{"formula": "amorphous InGaZnO4 (cooled at 270 K/ps)", "case": "O atom (bonded to 1 In, 1 Ga and 2 Zn at 1.87 to 2.26 Å), defect-free, quenched sample 2", "xc": "r2SCAN", "remark": "such values missed their lab check; a learned potential made the glass; the sign means little, as η is near 1", "quadrupole coupling C_Q of ¹⁷O [MHz]": -1.28, "field-gradient asymmetry η": 0.93}